{"compound": "second transition state in the aqueous cleavage of the Si-Cl bond of SiCl2(OH)-Cl by HF", "system": "3 further explicit waters, etchant at 1 mol/L, associative path; at this point: Si-Cl breaks", "method": "B3LYP-D4/C-PCM", "Si–Cl(leaving group) distance [Å]": 2.609, "magnitude of the imaginary wavenumber [1/cm]": 99}
{"compound": "gas-phase reaction SiCl(CH3)3 + SiH3OSiOSiH3 → Si(CH3)3(SiCl(OSiH3)2)", "system": "second reactant: a molecular model of a twofold Si, which is a silylene; surface modeled: silica", "method": "ωB97X-D3(BJ)", "Si···Cl separation in the product after cleavage of this bond [Å]": 3.60, "product Mayer bond order for the broken silicon–chlorine bond": 0.00, "Si-Si distance (new bond in the product) [Å]": 2.32, "Si-Si Mayer bond order (new bond in the product)": 0.89, "Si–Cl internuclear separation for the product's new bond [Å]": 2.08, "product Mayer bond order for the newly created Si–Cl bond": 1.07}